Q: What does GGA-PBEsol give for Hf2NbSi (space group P4/mmm)?
A: The basal-plane ρλ is 9.920 10⁻¹⁶ Ω m², the Poisson's ratio (Voigt–Reuss–Hill average) is 0.331, the longitudinal sound speed in the polycrystalline material is 4.425 km/s, the polycrystalline transverse sound velocity is 2.222 km/s and the Θ<sub>D</sub> (elastic) is 283.2 K.

Task: estimate the HSE result for monoclinic S1 Se3 Sn1 Zn2 (space group Cm, no. 8).
Answer: ω<sub>max</sub>(Γ) of the simulation cell 335.8 cm^-1 and ΔE<sub>mix</sub> vs. I-42m Zn<sub>2</sub>SnSe<sub>4</sub> and I-42m Zn<sub>2</sub>SnS<sub>4</sub> 2.902 meV atom⁻¹